Relaxed structures from a DFT study of interstitial N at the C core of the Frank partial of vacancy type in SiC (P63mc)

They can include metastable forms and reference structures, such as a clean host or a free molecule. Learned potentials proposed many of the starting structures, and made any amorphous part.

The defect in the dipole's cell (C360NSi360, charge +1), relaxed in r2SCAN:
721
Lattice="15.9459 -19.0004 0.0069 16.0182 19.0004 0.1043 0 0 12.3107" pbc="T T T"
C 15.937 -9.075 0.031
Si 19.473 -8.433 0.048
C 14.201 -6.49 0.048
C 10.736 -3.743 0.042
C 21.252 -8.995 0.051
C 19.484 -6.547 0.069
Si 15.988 -5.932 0.065
Si 21.238 -5.865 0.072
C 16.04 -4.062 0.098
C 21.258 -4 0.091
Si 17.806 -3.439 0.104
Si 12.58 -3.343 0.084
C 17.892 -1.567 0.142
C 12.775 -1.52 0.13
Si 16.156 -0.939 0.146
Si 21.368 -0.914 0.146
C 9.028 2.948 0.077
C 14.304 3.408 0.149
Si 10.769 3.79 0.129
Si 21.253 3.991 0.144
Si 16.044 4.056 0.143
C 10.703 5.629 0.103
Si 7.114 5.759 0.058
C 16.016 5.929 0.117
C 21.279 5.852 0.106
Si 12.472 6.387 0.109
Si 17.776 6.57 0.112
C 7.126 7.66 0.06
C 12.473 8.259 0.091
C 17.77 8.461 0.089
Si 10.663 8.686 0.08
Si 15.994 9.077 0.088
Si 11.079 -0.899 0.204
C 11.139 0.898 0.24
C 16.145 0.927 0.179
Si 9.381 1.172 0.21
Si 14.415 1.548 0.185
Si 19.549 1.55 0.214
C 19.498 3.421 0.15
C 21.283 0.915 0.299
Si 6.239 0.316 1.217
C 25.259 0.461 1.345
Si 4.433 -2.33 1.435
C 4.443 -0.362 1.364
Si 0.768 0.323 1.434
C 16.772 -16.754 1.476
C 18.613 -14.2 1.524
C 13.231 -14.037 1.504
Si 15.028 -13.487 1.517
Si 20.398 -13.511 1.549
C 15.042 -11.57 1.545
C 9.732 -11.097 1.522
Si 13.286 -10.824 1.539
C 7.947 -8.386 1.508
Si 11.518 -8.152 1.542
C 6.176 -5.663 1.489
Si 7.987 -5.213 1.482
C 8.046 -3.252 1.459
C 2.611 -2.908 1.455
Si 24.233 -1.104 1.537
C 30.881 -0.308 1.543
Si 27.182 0.532 1.481
C 6.315 2.31 1.487
Si 2.648 2.88 1.476
C 20.4 -11.586 1.574
Si 18.605 -10.994 1.563
C 18.599 -9.096 1.581
C 13.268 -8.932 1.556
C 23.925 -8.745 1.599
Si 16.831 -8.457 1.577
Si 22.118 -8.304 1.594
C 16.848 -6.569 1.601
C 22.119 -6.437 1.608
C 11.525 -6.271 1.561
Si 18.614 -5.938 1.611
Si 13.346 -5.836 1.59
Si 23.867 -5.711 1.599
C 18.654 -4.065 1.638
C 13.407 -3.985 1.632
C 23.847 -3.891 1.596
Si 15.197 -3.421 1.643
Si 20.404 -3.405 1.638
Si 9.924 -3.069 1.6
Si 25.499 -2.978 1.591
C 29.105 -2.935 1.568
C 27.363 2.521 1.566
Si 29.182 3.027 1.58
Si 8.056 3.326 1.62
Si 23.879 3.801 1.577
C 8.027 5.227 1.61
C 23.934 5.648 1.59
Si 25.755 6.004 1.604
Si 9.783 6.11 1.637
Si 20.419 6.508 1.642
C 9.797 7.987 1.622
Si 7.981 8.38 1.602
C 15.126 8.422 1.631
C 20.419 8.39 1.623
Si 23.996 8.722 1.612
Si 13.334 8.946 1.627
Si 18.655 9.072 1.624
C 13.32 10.842 1.606
C 18.638 10.969 1.606
Si 11.511 11.299 1.6
Si 22.208 11.415 1.608
Si 16.854 11.628 1.605
C 11.495 13.212 1.588
C 16.833 13.551 1.586
Si 13.213 14.086 1.581
Si 18.627 14.162 1.584
Si 14.962 16.752 1.559
C 15.305 -1.558 1.687
C 20.502 -1.545 1.679
N 10.411 -1.44 1.698
Si 13.583 -0.926 1.703
Si 18.746 -0.939 1.687
C 13.594 0.922 1.737
C 18.708 0.926 1.744
Si 16.974 1.56 1.72
C 11.686 3.329 1.69
C 16.903 3.437 1.686
C 22.095 3.36 1.687
Si 13.426 3.994 1.683
Si 18.649 4.055 1.684
C 13.378 5.844 1.654
C 18.645 5.931 1.655
Si 15.134 6.537 1.652
C 8.779 0.591 1.818
Si 11.868 1.518 1.771
Si 22.173 1.515 1.876
C 7.919 -0.125 2.374
Si 24.48 1.276 2.831
C 6.851 -0.705 2.913
Si 3.514 0.306 2.947
C 14.034 -16.693 3.01
Si 15.863 -16.097 3.021
Si 12.381 -13.297 3.048
Si 8.848 -7.855 3.047
C 8.836 -5.953 3.035
Si 5.277 -4.993 3.022
C 5.28 -3.076 2.994
Si 7.097 -2.647 2.986
C 1.69 -0.33 2.968
C 28.055 -0.271 3.043
C 3.566 2.236 3.012
Si 5.373 2.924 3.035
C 15.91 -14.173 3.052
Si 17.707 -13.554 3.066
C 17.716 -11.637 3.095
C 12.384 -11.384 3.073
Si 15.941 -10.97 3.089
Si 21.262 -10.881 3.121
Si 10.638 -10.571 3.064
C 15.937 -9.075 3.109
C 21.253 -8.996 3.128
C 10.602 -8.679 3.076
Si 14.181 -8.369 3.102
Si 19.474 -8.434 3.126
Si 24.799 -8.04 3.139
C 14.201 -6.491 3.127
C 19.484 -6.547 3.147
C 24.8 -6.17 3.137
Si 15.988 -5.932 3.144
Si 21.239 -5.866 3.15
Si 10.671 -5.594 3.11
Si 26.521 -5.27 3.134
Si 22.996 -3.317 3.134
C 26.494 -3.341 3.127
Si 28.154 -2.335 3.102
C 23.163 -1.421 3.108
Si 29.949 0.355 3.079
C 24.699 3.094 3.095
Si 26.543 3.326 3.114
C 5.376 4.877 3.083
C 26.601 5.248 3.139
Si 7.111 5.755 3.139
Si 23.076 6.33 3.141
C 7.126 7.657 3.138
C 23.078 8.205 3.149
C 10.663 10.563 3.141
C 21.302 10.846 3.146
C 15.972 10.978 3.148
Si 14.173 11.551 3.143
Si 19.526 11.569 3.145
C 14.142 13.491 3.124
C 19.503 13.479 3.127
Si 15.92 14.182 3.122
C 15.891 16.112 3.103
Si 17.707 16.742 3.096
C 16.04 -4.062 3.177
C 21.258 -4 3.169
C 10.723 -3.741 3.17
Si 17.805 -3.44 3.183
Si 12.568 -3.343 3.183
C 17.89 -1.567 3.221
Si 11.015 -0.912 3.243
Si 16.153 -0.939 3.23
Si 21.368 -0.914 3.224
C 9.013 2.956 3.219
C 14.303 3.407 3.227
C 19.498 3.421 3.228
Si 10.759 3.786 3.223
Si 21.253 3.99 3.221
Si 16.043 4.056 3.221
C 10.699 5.627 3.186
C 16.015 5.928 3.195
C 21.279 5.852 3.183
Si 12.469 6.385 3.189
Si 17.775 6.569 3.19
C 12.472 8.258 3.169
C 17.77 8.461 3.169
Si 10.662 8.685 3.16
Si 21.322 8.954 3.157
Si 15.993 9.075 3.167
C 12.732 -1.516 3.263
C 11.061 0.882 3.317
C 16.142 0.927 3.26
Si 14.411 1.547 3.268
Si 19.55 1.551 3.293
C 21.284 0.915 3.377
Si 9.29 1.165 3.518
Si 6.153 0.243 4.444
C 25.26 0.461 4.423
C 7.981 -3.349 4.527
C 2.597 -2.917 4.538
Si 4.41 -2.337 4.528
C 4.381 -0.373 4.494
Si 0.763 0.322 4.519
C 16.77 -16.755 4.557
C 18.611 -14.2 4.603
C 13.231 -14.038 4.582
Si 15.028 -13.488 4.595
Si 20.397 -13.512 4.629
C 15.042 -11.571 4.622
C 9.731 -11.099 4.599
Si 18.605 -10.995 4.64
Si 13.286 -10.824 4.616
C 13.269 -8.933 4.634
C 7.945 -8.388 4.586
Si 11.518 -8.155 4.623
C 11.528 -6.275 4.644
C 6.155 -5.689 4.567
Si 7.964 -5.255 4.564
C 29.104 -2.936 4.647
Si 24.235 -1.104 4.614
C 30.878 -0.309 4.623
Si 27.183 0.531 4.559
C 6.312 2.28 4.563
C 27.363 2.521 4.643
Si 2.645 2.88 4.56
Si 14.96 16.751 4.639
C 20.4 -11.586 4.652
C 18.599 -9.097 4.658
C 23.925 -8.747 4.676
Si 16.831 -8.458 4.654
Si 22.118 -8.304 4.672
C 16.849 -6.569 4.679
C 22.12 -6.438 4.685
Si 18.615 -5.938 4.689
Si 13.348 -5.838 4.67
Si 23.867 -5.711 4.676
C 18.654 -4.066 4.715
C 13.411 -3.989 4.715
C 23.848 -3.891 4.673
Si 15.197 -3.422 4.723
Si 20.404 -3.405 4.716
Si 9.81 -3.031 4.681
Si 25.5 -2.978 4.669
Si 29.182 3.027 4.658
Si 8.024 3.338 4.723
Si 23.88 3.801 4.655
C 8.014 5.236 4.699
C 23.934 5.648 4.668
C 13.375 5.837 4.732
C 18.645 5.931 4.733
Si 25.755 6.003 4.682
Si 9.777 6.106 4.719
Si 15.131 6.534 4.731
Si 20.419 6.508 4.72
C 9.796 7.984 4.702
Si 7.98 8.378 4.681
C 15.125 8.42 4.71
C 20.419 8.39 4.701
Si 23.995 8.721 4.691
Si 13.332 8.942 4.706
Si 18.655 9.071 4.706
C 13.319 10.84 4.685
C 18.637 10.968 4.691
Si 11.511 11.298 4.678
Si 22.198 11.403 4.688
Si 16.853 11.626 4.685
C 11.494 13.212 4.666
C 16.829 13.547 4.667
Si 13.213 14.085 4.66
Si 18.621 14.157 4.663
C 15.301 -1.558 4.769
C 20.502 -1.545 4.756
C 9.939 -1.187 4.811
Si 13.578 -0.924 4.791
Si 18.746 -0.938 4.765
C 13.584 0.92 4.814
C 18.708 0.927 4.821
Si 16.973 1.561 4.798
C 11.687 3.306 4.762
C 16.903 3.437 4.764
C 22.096 3.36 4.765
Si 13.422 3.986 4.761
Si 18.649 4.055 4.762
Si 11.848 1.488 4.855
Si 22.175 1.515 4.954
C 8.76 -0.067 5.073
C 7.273 -0.544 5.689
Si 24.48 1.276 5.908
Si 7.168 -2.516 6.009
Si 3.498 0.303 6.044
C 14.034 -16.692 6.089
Si 15.862 -16.097 6.101
C 15.909 -14.173 6.13
Si 17.706 -13.554 6.145
Si 12.38 -13.298 6.125
Si 10.638 -10.572 6.142
Si 8.849 -7.857 6.127
C 8.835 -5.957 6.112
Si 5.305 -4.958 6.099
C 5.333 -3.006 6.067
C 1.678 -0.329 6.059
C 28.054 -0.271 6.122
C 3.564 2.237 6.094
Si 5.378 2.919 6.119
C 17.716 -11.637 6.173
C 12.384 -11.385 6.151
Si 15.941 -10.97 6.166
Si 21.261 -10.88 6.199
C 15.937 -9.075 6.187
C 21.252 -8.995 6.206
C 10.601 -8.681 6.154
Si 14.181 -8.369 6.18
Si 19.474 -8.434 6.203
Si 24.799 -8.04 6.216
C 14.203 -6.492 6.205
C 19.485 -6.548 6.224
C 24.801 -6.171 6.214
Si 15.989 -5.933 6.221
Si 21.239 -5.866 6.227
Si 10.665 -5.577 6.177
Si 26.521 -5.27 6.212
C 21.26 -4.001 6.246
C 10.708 -3.707 6.221
Si 22.997 -3.317 6.211
C 26.494 -3.341 6.206
Si 28.154 -2.335 6.181
C 23.164 -1.421 6.185
Si 29.948 0.355 6.159
C 24.698 3.094 6.173
Si 26.542 3.325 6.192
C 5.374 4.875 6.161
C 26.601 5.248 6.217
Si 7.107 5.76 6.224
Si 23.077 6.33 6.219
C 7.123 7.661 6.219
C 23.078 8.205 6.228
C 12.469 8.251 6.247
C 17.769 8.461 6.248
Si 10.661 8.683 6.238
Si 21.322 8.952 6.238
Si 15.993 9.075 6.246
C 10.664 10.562 6.219
C 21.302 10.843 6.229
C 15.972 10.978 6.227
Si 14.173 11.55 6.221
Si 19.535 11.58 6.224
C 14.142 13.491 6.203
C 19.522 13.502 6.205
Si 15.919 14.183 6.202
C 15.889 16.112 6.183
Si 17.704 16.744 6.18
C 16.042 -4.063 6.255
Si 17.806 -3.439 6.26
Si 12.556 -3.341 6.251
C 17.889 -1.566 6.299
C 12.697 -1.514 6.322
Si 16.152 -0.938 6.307
Si 21.37 -0.914 6.301
C 16.138 0.929 6.335
Si 14.404 1.549 6.344
C 8.984 2.859 6.266
C 14.303 3.407 6.304
C 19.499 3.422 6.305
Si 10.74 3.741 6.292
Si 21.254 3.991 6.299
Si 16.042 4.056 6.298
C 10.69 5.598 6.26
C 16.015 5.928 6.273
C 21.279 5.852 6.261
Si 12.462 6.374 6.266
Si 17.775 6.569 6.268
Si 10.983 -0.884 6.351
C 11.041 0.907 6.414
Si 19.552 1.551 6.369
C 21.287 0.916 6.453
Si 9.22 1.015 6.531
Si 6.338 0.253 7.411
C 4.478 -0.352 7.525
C 25.259 0.462 7.501
C 16.77 -16.753 7.636
C 6.164 -5.675 7.643
Si 7.97 -5.228 7.631
C 7.997 -3.316 7.582
C 2.62 -2.902 7.613
Si 4.445 -2.305 7.595
Si 0.762 0.324 7.601
Si 27.182 0.532 7.637
C 6.34 2.293 7.642
Si 2.648 2.883 7.639
C 18.61 -14.198 7.681
C 13.23 -14.037 7.66
Si 15.027 -13.487 7.673
Si 20.396 -13.512 7.706
C 15.041 -11.57 7.7
C 20.398 -11.586 7.729
C 9.731 -11.099 7.677
Si 18.605 -10.994 7.718
Si 13.285 -10.823 7.694
C 18.599 -9.097 7.736
C 13.267 -8.931 7.711
Si 16.832 -8.458 7.732
C 7.945 -8.387 7.665
Si 22.119 -8.304 7.75
Si 11.516 -8.149 7.697
C 11.523 -6.265 7.714
Si 13.346 -5.835 7.744
Si 25.5 -2.978 7.747
C 29.104 -2.935 7.726
Si 24.234 -1.104 7.692
C 30.877 -0.307 7.705
C 27.363 2.521 7.721
Si 29.182 3.027 7.736
Si 23.879 3.801 7.733
C 23.934 5.648 7.746
C 11.495 13.212 7.744
C 16.837 13.554 7.743
Si 13.213 14.086 7.738
Si 18.633 14.171 7.74
Si 14.961 16.753 7.719
C 23.926 -8.746 7.754
C 16.85 -6.57 7.756
C 22.12 -6.437 7.763
Si 18.616 -5.938 7.766
Si 23.867 -5.711 7.754
C 18.657 -4.066 7.791
C 13.405 -3.985 7.785
C 23.847 -3.891 7.751
Si 15.194 -3.421 7.796
Si 20.406 -3.405 7.792
Si 9.821 -3.016 7.765
C 15.289 -1.556 7.839
C 20.506 -1.545 7.832
Si 18.751 -0.938 7.839
Si 8.035 3.313 7.78
C 11.685 3.313 7.841
C 16.906 3.438 7.839
C 22.096 3.36 7.843
Si 13.42 3.988 7.836
Si 18.651 4.056 7.839
C 8.026 5.22 7.767
C 13.375 5.838 7.809
C 18.646 5.931 7.81
Si 25.754 6.003 7.76
Si 9.779 6.097 7.792
Si 15.131 6.535 7.807
Si 20.419 6.508 7.799
C 9.797 7.979 7.777
Si 7.982 8.38 7.757
C 15.124 8.421 7.788
C 20.419 8.391 7.781
Si 23.995 8.722 7.769
Si 13.331 8.941 7.782
Si 18.657 9.075 7.782
C 13.319 10.839 7.763
C 18.641 10.975 7.767
Si 11.511 11.298 7.756
Si 22.202 11.412 7.765
Si 16.856 11.631 7.762
C 9.956 -1.182 7.939
Si 13.562 -0.919 7.858
C 13.578 0.923 7.888
C 18.712 0.927 7.895
Si 11.838 1.498 7.931
Si 16.978 1.562 7.87
Si 22.174 1.515 8.032
C 8.77 -0.075 8.186
C 7.288 -0.556 8.771
Si 24.48 1.276 8.987
C 5.345 -2.999 9.141
Si 7.18 -2.51 9.076
C 1.709 -0.323 9.125
Si 3.555 0.311 9.095
C 14.033 -16.691 9.166
Si 15.862 -16.095 9.177
C 15.909 -14.171 9.208
Si 17.705 -13.552 9.222
Si 12.38 -13.297 9.203
C 12.383 -11.384 9.228
Si 15.941 -10.969 9.244
Si 10.637 -10.57 9.218
C 10.6 -8.679 9.228
Si 8.849 -7.849 9.203
C 8.835 -5.945 9.186
Si 5.311 -4.948 9.174
C 28.053 -0.27 9.2
Si 29.947 0.356 9.236
C 3.58 2.242 9.167
Si 5.395 2.921 9.19
C 5.378 4.878 9.236
C 17.715 -11.636 9.25
Si 21.262 -10.879 9.275
C 15.937 -9.075 9.264
C 21.252 -8.994 9.283
Si 14.181 -8.369 9.256
Si 19.474 -8.433 9.281
Si 24.799 -8.039 9.294
C 14.203 -6.492 9.279
C 19.484 -6.547 9.302
C 24.801 -6.17 9.292
Si 15.99 -5.933 9.296
Si 21.239 -5.866 9.305
Si 10.667 -5.573 9.253
Si 26.52 -5.269 9.289
C 16.044 -4.063 9.327
C 21.259 -4 9.324
C 10.716 -3.704 9.299
Si 17.808 -3.44 9.335
Si 12.562 -3.339 9.328
Si 22.996 -3.317 9.289
C 26.493 -3.34 9.283
Si 28.153 -2.334 9.259
C 23.163 -1.421 9.263
C 8.994 2.868 9.338
C 24.698 3.094 9.251
Si 26.542 3.326 9.27
C 26.601 5.248 9.295
C 10.693 5.603 9.339
Si 7.111 5.761 9.289
C 16.017 5.93 9.349
C 21.279 5.852 9.339
Si 23.077 6.331 9.297
Si 12.464 6.376 9.343
Si 17.776 6.571 9.345
C 7.125 7.662 9.291
C 23.078 8.206 9.306
C 12.47 8.253 9.325
C 17.77 8.463 9.325
Si 10.662 8.684 9.313
Si 21.323 8.956 9.315
Si 15.994 9.078 9.322
C 10.663 10.563 9.295
C 21.304 10.848 9.306
C 15.974 10.981 9.304
Si 14.174 11.552 9.297
Si 19.538 11.586 9.302
C 14.146 13.493 9.28
C 19.528 13.508 9.283
Si 15.925 14.187 9.278
C 15.899 16.117 9.259
Si 17.72 16.751 9.253
C 17.895 -1.567 9.369
C 12.707 -1.513 9.4
Si 16.161 -0.937 9.372
Si 21.369 -0.914 9.379
C 16.149 0.929 9.404
Si 14.419 1.552 9.408
Si 19.551 1.551 9.447
C 14.307 3.41 9.376
C 19.498 3.421 9.383
Si 10.747 3.747 9.369
Si 21.254 3.991 9.377
Si 16.045 4.058 9.373
Si 10.996 -0.877 9.456
C 11.057 0.914 9.503
C 21.285 0.915 9.532
Si 9.237 1.031 9.597
Si 6.356 0.249 10.476
C 4.492 -0.35 10.6
C 25.259 0.462 10.579
C 16.773 -16.752 10.71
C 13.23 -14.037 10.738
C 7.947 -8.382 10.741
C 6.167 -5.669 10.72
Si 7.973 -5.221 10.709
C 8.003 -3.308 10.664
C 2.628 -2.899 10.691
Si 4.456 -2.303 10.67
Si 0.772 0.326 10.667
Si 27.181 0.532 10.715
C 6.352 2.304 10.721
Si 2.651 2.883 10.709
C 18.613 -14.197 10.757
Si 15.027 -13.487 10.75
Si 20.399 -13.509 10.779
C 15.041 -11.57 10.778
C 20.4 -11.584 10.806
C 9.731 -11.097 10.755
Si 18.605 -10.993 10.795
Si 13.286 -10.824 10.771
C 18.599 -9.096 10.813
C 13.269 -8.933 10.788
C 23.925 -8.745 10.831
Si 16.831 -8.457 10.809
Si 22.118 -8.304 10.827
Si 11.518 -8.154 10.771
C 16.848 -6.569 10.834
C 22.119 -6.437 10.841
C 11.529 -6.276 10.784
Si 18.614 -5.937 10.844
Si 13.35 -5.839 10.818
Si 23.867 -5.711 10.832
C 23.847 -3.891 10.829
Si 9.828 -3.017 10.847
Si 25.499 -2.978 10.825
C 29.106 -2.934 10.802
Si 24.234 -1.104 10.77
C 30.883 -0.306 10.777
C 27.362 2.522 10.799
Si 29.181 3.028 10.813
Si 8.042 3.347 10.838
Si 23.879 3.802 10.81
C 8.024 5.24 10.837
C 23.934 5.648 10.824
Si 25.754 6.004 10.838
Si 7.981 8.38 10.833
Si 23.996 8.725 10.846
C 13.32 10.841 10.839
C 18.642 10.977 10.843
Si 11.511 11.299 10.832
Si 22.204 11.417 10.842
Si 16.858 11.632 10.839
C 11.495 13.213 10.821
C 16.841 13.556 10.821
Si 13.214 14.087 10.815
Si 18.637 14.173 10.818
Si 14.964 16.754 10.793
C 18.654 -4.065 10.87
C 13.416 -3.991 10.855
Si 15.202 -3.422 10.869
Si 20.404 -3.405 10.871
C 15.32 -1.56 10.905
C 20.503 -1.545 10.911
Si 13.605 -0.92 10.917
Si 18.747 -0.939 10.917
Si 16.974 1.561 10.949
C 11.7 3.32 10.919
C 16.903 3.437 10.918
C 22.095 3.36 10.92
Si 13.431 3.994 10.912
Si 18.649 4.055 10.917
C 13.38 5.843 10.886
C 18.645 5.931 10.887
Si 9.781 6.109 10.866
Si 15.134 6.538 10.884
Si 20.419 6.509 10.876
C 9.798 7.987 10.853
C 15.126 8.422 10.864
C 20.42 8.393 10.858
Si 13.333 8.944 10.859
Si 18.657 9.077 10.859
C 13.617 0.924 10.951
C 18.708 0.926 10.974
Si 11.893 1.506 10.991
C 9.967 -1.179 11.053
Si 22.173 1.515 11.11
C 8.78 -0.063 11.284
C 7.291 -0.537 11.877
Si 24.479 1.276 12.065
C 14.035 -16.692 12.243
C 5.354 -2.996 12.224
Si 7.194 -2.496 12.164
C 1.7 -0.325 12.197
Si 3.533 0.309 12.156
C 3.574 2.24 12.239
Si 15.864 -16.096 12.253
C 15.91 -14.172 12.285
Si 17.707 -13.553 12.299
Si 12.38 -13.297 12.281
C 17.716 -11.636 12.328
C 12.384 -11.383 12.306
Si 15.941 -10.969 12.322
Si 10.638 -10.569 12.296
C 10.602 -8.676 12.307
Si 14.181 -8.368 12.334
Si 8.849 -7.848 12.281
C 8.837 -5.942 12.265
Si 10.677 -5.594 12.32
Si 5.316 -4.946 12.252
Si 28.154 -2.335 12.335
C 23.162 -1.421 12.341
C 28.055 -0.27 12.276
Si 29.95 0.356 12.311
Si 5.383 2.934 12.256
C 24.698 3.095 12.328
Si 26.542 3.326 12.348
C 5.378 4.882 12.312
C 15.896 16.116 12.335
Si 17.715 16.748 12.326
Si 21.262 -10.88 12.353
Si 24.799 -8.039 12.372
C 24.8 -6.17 12.37
Si 26.521 -5.269 12.367
Si 22.995 -3.317 12.367
C 26.494 -3.34 12.361
C 26.601 5.248 12.372
Si 23.077 6.331 12.374
C 23.078 8.206 12.383
Si 21.323 8.957 12.393
C 10.664 10.564 12.373
C 21.306 10.851 12.383
C 15.973 10.98 12.38
Si 14.174 11.552 12.374
Si 19.539 11.584 12.379
C 14.144 13.493 12.356
C 19.53 13.508 12.362
Si 15.923 14.186 12.354
